With r²SCAN, we obtain for CaLaC4 (I41/amd) a shear modulus of elasticity of 36 GPa and a Young's modulus (Y) of 94 GPa.